Compound, Symmetry, Case, Theory, Phonon frequency below which 50% of the heat is carried for a grain size of 100 nm [cm-1], Phonon frequency below which 90% of the heat is carried for a grain size of 100 nm [cm-1]
tetragonal CuGaRhO4, "P4_122, #91", at 600 K, r2SCAN, 56, 188